DFT results

Y5Au2Te2 in Cmce, #64 was studied in r²SCAN+rVV10, where its Au-site V_zz equals 8.81 ×10²¹ V/m², its (V_xx − V_yy)/V_zz at the Au site equals 0.18, its magnitude of the Au quadrupole coupling constant equals 116 MHz, its frequency of the uppermost Au NQR line equals 58.6 MHz and its (V_xx − V_yy)/V_zz at the Te site equals 0.11.